First-principles data

At the r2SCAN+rVV10 level, the band of the Si-H stretch of SiH bonded to three Si (one mode per cell) at the reacting site after the step N-H* + Hf(NEtMe)4 → N-Hf(NEtMe)3* + HNEtMe on Si(100)-(2×1) surface made up of H–Si–Si–NH₂ dimers with all NH₂ groups on one side of the row (simulation cell of 1.2 nm²) (remark: the product may have lower forms) shows a harm. freq. of 2181 1/cm, a Morse estimate of the anharmonic vibrational wave number of 2103 1/cm and a harmonic frequency with H replaced by D of 1568 1/cm.
According to r2SCAN+rVV10, the reaction O-H* + O-Ta(NtBu)(NEt2)2* → (O)2Ta(NtBu)(NEt2)* + HNEt2 (later ligand exchange; following O-H* + Ta(NtBu)(NEt2)3 → O-Ta(NtBu)(NEt2)2* + HNEt2; the grafted Ta is bonded to two O and one OH of the surface) on hydroxylated monoclinic HfO2(001), with 7.6 bridging OH per nm² (1.06 nm² cell) has a highest occupied level of the slab relative to the vacuum level after the reaction and removal of any gaseous product of -5.21 eV, an E_LUMO of the reacted slab vs. vacuum (any gas-phase product removed) of -2.16 eV and a change in outward dipole moment per cell from the pre-reaction to the post-reaction surface (any gaseous product removed) of -0.12 e Å.
At the HSE06 level, the complex formed by Sn incorporated on the Si sublattice and Sn incorporated on the Si sublattice in low quartz (O₂Si) (charge -1, spin 1/2, about C1 symmetry, nucleus: O with 1 Si at 1.59 Å and 1 Sn at 1.95 Å, 3.35 Å from the atom with the most spin) (remark: a lower, rearranged state exists) shows a PAW-sphere p spin population of the atom of 0.019 electrons.
At the PBEsol level, a NiAl bicrystal (CsCl structure type) with Ni atoms replaced by Co at its Σ9 (221)[11̄0] symmetric tilt boundary (boundary loaded with 4.06 solute atoms per nm²) (remark: a lower structure may exist; the solute's site lies off the boundary plane; the functionals differ on the solute's moment) shows a local magnetic moment on the Co solute of 0.00 μB.
According to r²SCAN, P incorporated on the O sublattice in monoclinic Ga₂O₃ (O site surrounded by 4 Ga atoms averaging 2.01 Å away, m_tot(q = +5) = 0 μB, m_tot(q = +4) = 1 μB) (remark: it has rearranged away from the named sites; the same atoms are lower as another defect; one charge is never the lowest (negative U); an unsure charge correction; from an extrapolated curve; such values missed their lab check) has a Franck–Condon energy EFC in final charge state +4, from the ground-state geometry of initial charge state +5 of 1.61 eV and a Huang–Rhys factor S for relaxation in charge state +4 from the geometry of charge state +5 of 44.
According to r²SCAN, a Zn atom (bonded to 4 O at 1.96 to 2.02 Å) in amorphous In-Ga-Zn oxide (In:Ga:Zn = 1:3:6) (defect-free, quenched sample 6) (remark: such values missed their lab check; a learned potential made the glass) has a ⁶⁷Zn quadrupolar coupling constant C_Q of 22.9 MHz and a quadrupole asymmetry parameter η of 0.48.
According to harmonic transition-state theory on optB88-vdW//rev-vdW-DF2, the reaction Ni(tmeda)Cl2* → NiCl2* + tmeda* on Ni/Si-terminated NiSi(111) precovered with 2.6 Si per nm² (1.54 nm² cell, tmeda: tetramethylethylenediamine) (remark: the same calculation in rev-vdW-DF2 missed its lab check on clean surfaces' barriers; the saddle has no imaginary mode on a rigid slab; the surface itself rearranges; DFT didn't follow the whole path; may be too fast, as any rise to the separated fragments isn't counted; further bonds break past the saddle) has a common logarithm of the reaction probability per molecule striking the surface from the gas at 300 °C of 0.0.
At the PBEsol level, Pd diffusion along the coincidence interface of Rh(111) with O-terminated α-quartz SiO2(0001) (matched at 13:4 surface cells, rotated by 13.9°, SiO2 strained by -1.5% and -1.5%) (remark: the same calculation in r2SCAN missed its lab check; an idealized interface) shows a Pd–V pair migration energy along [1̄01] (Rh sites) of 2.26 eV, a Pd–V pair migration energy along [12̄1] (Rh sites) of 2.26 eV, a Pd interstitial(cy) migration barrier along [1̄01] of 1.75 eV and a Pd interstitial(cy) migration barrier along [12̄1] of 1.75 eV.
At the PBEsol level, the band of the rock of CH3 bonded to N (the 3rd highest in wavenumber of 4 such; one mode per cell) at the reacting site after the step SiMe2(NMe2)2 → SiMe2(NMe2)* + NMe2* on bare α-Al₂O₃(0001) slab (simulation cell of 1.4 nm²) (remark: not checked against measurements; other bonds also changed, which the equation doesn't show; the product may have lower forms) shows an IR intensity per cell with the field normal to the surface of 1.0 km/mol.
According to binary-encounter-Bethe (BEB) theory on G0W0 levels//ωB97X-D3(BJ), gaseous GaF2I (name: difluoroiodogallium) (remark: not checked against measurements) has an energy of the electron-impact ionisation cross-section maximum of 82 eV.
According to r²SCAN, Be on N's site in ZrN in Fm-3m (rich limits set by the pure elements or spontaneous vacancies, ignoring other compounds) (remark: not checked against measurements) has a Be impurity formation energy in the Zr-rich limit, referenced to bulk Be of 1.34 eV and a Be impurity formation energy in the N-rich limit, referenced to bulk Be of 3.56 eV.
At the r²SCAN level, an O atom (bonded to 2 In and 2 Ga; to 2 In and 1 Ga without the defect; 3.34 Å from the defect) at interstitial H (charge +1; as a hydroxyl; nearest metals Ga at 2.4 Å, Ga at 2.6 Å, In at 2.8 Å, In at 3.1 Å and Zn at 3.3 Å) in amorphous InGaZnO4 of low density (5.24 g/cm³) (remark: not checked against measurements; a learned potential made the glass; includes a lasting rearrangement of the glass; without the cell's charged background, about 0.2 eV higher per unit of positive charge; with the core hole its sign may differ) shows an initial-state ΔBE(O 1s) vs. the O mean in the defect-free film of 0.67 eV and an initial-state O 1s core-level shift (CLS) from the same atom's binding energy in the pristine structure of 0.74 eV.
According to rev-vdW-DF2, the reaction CoCp2(g) + 2 SiH3N(CH3)2(g) → CoSi2(s) + 2 CH3NCH2(g) + 5 C2H2(g) + 4 H2(g) (remark: this method missed its lab check, putting depositions too far uphill) has a ΔE_elec of reaction of 11.32 eV, a Gibbs free energy of reaction at 200 °C and 1 bar partial pressure of each gas of 4.99 eV, a Gibbs free energy of reaction at 300 °C and 1 bar partial pressure of each gas of 3.85 eV and a Gibbs free energy of reaction at 400 °C and 1 bar partial pressure of each gas of 2.70 eV.
At the PBE0-D3(BJ)/SMD//B3LYP-D4 with 12 explicit outer waters level, the aqueous-phase conversion of [Ti(C₂O₄)₂(OH)₂]²⁻ to [Ti(C₂O₄)₃]²⁻ with uptake of one C₂H₂O₄ and release of 2 H₂O (ligand, in any protonation state: oxalate) (remark: not checked against measurements, and ωB97M-V/SMD's mean absolute error on binding constants is 2.5 log units) shows a log K at 25 °C of 1.1.
According to HSE06, Pd incorporated on the Ga sublattice in CuAu-I ordered In₀.₅Ga₀.₅As in P4̄m2, no. 115 (spin state with total moment 1 μB for defect charge 0 and 0 μB for defect charge -1) has a (0/-) thermodynamic transition level above the valence band edge of 0.38 eV and a (0/-) thermodynamic transition level below the conduction band edge of 0.25 eV.
At the r²SCAN level, an O atom (bonded to 2 In and 1 Ga; 3.30 Å from the defect) at an O vacancy holding one H (charge -1; as H on metal; the missing O was bonded to 2 In and 1 Ga; nearest metals Ga at 1.9 Å, In at 2.3 Å, In at 2.3 Å, In at 3.3 Å and In at 3.5 Å) in a-InGaZnO (In:Ga:Zn = 3:2:1) (remark: such values missed their lab check; a learned potential made the glass; it may ionize in a larger cell; metals trap two of the electrons, and in HSE06 such forms are almost never as stable as charge +1) shows a ¹⁷O NMR quadrupolar coupling parameter C_Q of -3.87 MHz and a quadrupole asymmetry parameter η of 0.82.
According to LC-ωPBE-D3(BJ)/SMD//B3LYP-D4, the aqueous cleavage of the Si-N bond of SiF3-N(SiH3)2 (a cluster model of silicon nitride) by water (1 further explicit water, in pure water, associative path) (remark: this method missed its lab check) has a reactant-complex free energy at 25 °C, referenced to the free reactants of 26.6 kJ/mol, a ΔG of the first intermediate (adduct) vs. separated reactants at 25 °C of 18.4 kJ/mol, a relative Gibbs energy of TS2 (2 H transfers, 25 °C, separated reactants = 0) of 59.0 kJ/mol, a Gibbs free energy of the second intermediate (adduct) relative to the separated reactants at 25 °C of 1.3 kJ/mol, a ΔG(TS3, Si–N cleavage) vs. separated reactants at 25 °C of 13.0 kJ/mol and a Gibbs free energy of the product complex relative to the separated reactants at 25 °C of -13.6 kJ/mol.
According to RPBE//rev-vdW-DF2, Al(CH₃CH(CH₂)CH₃)F(ads) on RuAl(110) (Al/Ru-terminated) (remark: the same calculation in rev-vdW-DF2 missed its lab check) has a formation energy taking Al(s), CH₄(g), HF(g) and H₂(g) as the reference states of 1.08 eV.
At the PBEsol on HSE06 geometries level, a Si dangling bond (backed by three O) with added F (charge 0; 4.0 Å into the amorphous SiO2 from the interface; nearest its centre are F at 0.8 Å, Si at 0.8 Å and O at 2.0 Å) in a stack of SiO₂/Si(001) stack (structure 4) (remark: atoms' shifts narrowly missed their lab check; one small model of the interface) shows an initial-state shift in the 2p binding energy of one silicon atom caused by the defect centered 4.2 Å away of -0.04 eV and an initial-state shift in the 2p binding energy of one silicon atom caused by the defect centered 4.5 Å away of 0.04 eV.
At the PBEsol on HSE06 geometries level, the complex formed by F incorporated on the O sublattice and Ge incorporated on the La sublattice in A-type La₂O₃ (charge +1, spin 1/2, on the O site with 6 La at a mean 2.73 Å, about Cs symmetry, nucleus: La with 7 O at 2.34 to 2.69 Å, 3.47 Å from the atom with the most spin, mean of 2 alike) (remark: this charge is never the stable one) shows a spin density integrated over the atom's Voronoi cell of 0.008 electrons.
According to PBE0-D3(BJ)/SMD//B3LYP-D4, the aqueous cleavage of the Hf-N bond of HfF3-NH2 (a cluster model of the oxidised surface of a nitride of Hf) by water (3 further explicit waters, in pure water, hydrolysis) (remark: this method missed its lab check; includes the metal's uptake of water; the metal may hold too few waters) has a reactant-complex free energy at 25 °C, referenced to the free reactants of -142.1 kJ/mol, an activation free energy ΔG‡ for breaking the Hf-N bond at 25 °C (referenced to infinitely separated reactants) of -92.2 kJ/mol and a Gibbs free energy of the product complex relative to the separated reactants at 25 °C of -146.4 kJ/mol.
At the harmonic transition-state theory on rev-vdW-DF2 level, the reaction H2O* + O* → 2 OH* on Al/Cu-terminated η2-CuAl(001) (axes b < c < a) (remark: this method missed its lab check on barriers) shows a log10 of the forward rate constant in s⁻¹ at 200 °C, per site at unit coverages of 11.5, a log10 of the forward rate constant in s⁻¹ at 300 °C, per site at unit coverages of 11.7, a log10 of the forward rate constant in s⁻¹ at 400 °C, per site at unit coverages of 11.8 and a lg(k_rev/s⁻¹) at 300 °C, site-normalised, unit coverages of 4.6.
According to rev-vdW-DF2, CH₃* on NbSi₂(101̄2) (Si-terminated) with 16.3 F per nm² pre-adsorbed (A = 1.53 nm²) (remark: the surface itself rearranges; the layer rearranges into a higher form than its reference, and a lower one may exist; the layer has a lower arrangement that the search missed; may include a further rebuilding of the surface) has a d(C_ads–Si_surf), shortest of 1.88 Å and an intramolecular C–H bond length of the adsorbed species of 1.10 Å.
At the HSE06 on r2SCAN geometries level, a Ga atom (neighbours O at 1.81, 1.83 and 1.83 Å; nearest metal Zn at 2.91 Å; 1.77 Å from the defect) with the most spin in its sphere at an O vacancy with one H 4.0 Å away (charge 0; as H on metal; the missing O was bonded to 2 In and 2 Zn; the metals nearest to the vacant site are Ga at 1.8 Å, In at 2.0 Å, Zn at 2.1 Å, Zn at 2.8 Å and Zn at 3.3 Å) in a-InGaZnO (In:Ga:Zn = 1:1:2) (remark: a learned potential made the glass; this form is never the stable one in HSE06) shows a local s spin magnetization inside the PAW sphere of 0.045 electrons, an atomic p spin population (PAW sphere) of 0.075 electrons and a l = 2 spin population in the atom's PAW augmentation sphere of 0.018 electrons.